At the optB88-vdW level, MgCuAl [Cmcm] shows a density of states N(E) averaged over approximately EF ± 0.2 eV of 0.269 states/eV per atom. According to PBEsol, ZnS [P3m1] (+2% biaxial strain in the (10-10) plane, other dimensions held) has a strain energy Es of 8.453 meV atom⁻¹ and a ⟨σ∥⟩ (tension positive) of 3.375 GPa.